DFT results

When a HfSe₂-supported SnSSe layer (Se-Sn-S bottom to top) under the AbC AbC → AbC BcA sliding transition (anion positions in capital letters, lowest plane first, strained to remove the lattice mismatch) is calculated with HSE06-D3(BJ) on r²SCAN+rVV10 geometries (remark: not checked against measurements), the change in electrostatic potential difference across the slab (vacuum above minus vacuum below) is -50.0 mV and the reversible 2D polarisation P⊥ (half the absolute change in perpendicular dipole moment per unit area) is 0.221 pC/m.